Computed values

rock-salt CaTe (space group Fm$\bar{3}$m) (+2% strain along [001], no Poisson relaxation) was studied in HSE06@PBE, where its calculated direct gap E$_{g}$,dir equals 3.559 eV.
Within HSE06@PBE, Ga4P3As (space group P-4m2) (-2.4% biaxial strain in the (001) plane, other dimensions held) is found to have a calculated direct gap E$_{g}$,dir of 2.095 eV.
ferruccite (NaBF$_{4}$) (space group Cmcm) (-1% (001) biaxial strain) was studied in HSE06@PBE, where its calculated direct gap E$_{g}$,dir equals 10.40 eV.
SrMgBr4 (space group R-3m) was studied in HSE06@PBE, where its calculated direct gap E$_{g}$,dir equals 4.257 eV.
Within HSE06@PBE, InGaO$_{3}$ (space group R3c) (-0.8% (11$\bar{2}$0) biaxial strain) is found to have a calculated direct gap E$_{g}$,dir of 3.419 eV. In experiments on unstrained InGaO3 (β-Ga2O3 type, C2/m), the band gap is 3.3 eV (approximate).
SnSi11 (space group Pmm2) (on the lattice of GeSi11) was studied in hybrid DFT (HSE06) (remark: doubtful: the step to a band edge, which was taken from another method's bands, may not hold here), where its calculated direct gap E$_{g}$,dir equals 0.801 eV.
Within DFT-PBEsol, BAl$_{2}$As$_{3}$ (space group P3m1) is found to have a calculated direct gap E$_{g}$,dir of 0.381 eV.
Ge$_{2}$N$_{2}$O (space group Cc) (+1% strain along [010], no Poisson relaxation) was studied in WC, where its calculated direct gap E$_{g}$,dir equals 2.585 eV.